DFT results

bare Ag(111) substrate, ordered monolayer of the carboxylic acid C13H26O2 (R-COOH → RCOO* + ½ H2, R = dodecyl), 3.97 molecules per nm², 2 per cell; rev-vdW-DF2; number of gauche defects in the chains: 0 per cell; mean count of surface attachment bonds: 3 per molecule; average O–Ag bond length (molecule–surface): 2.37 Å
pristine anatase TiO2(101), ordered monolayer of the thiol C12H23F3S (R-SH → RS* + H*, R = 12,12,12-trifluorododecyl, H* on a surface anion), 3.88 molecules per nm², 3 per cell; rev-vdW-DF2 (remark: protons moved, so the layer isn't quite the equation's product); number of gauche defects in the chains: 0 per cell; mean count of surface attachment bonds: 1 per molecule; average S–Ti bond length (molecule–surface): 2.64 Å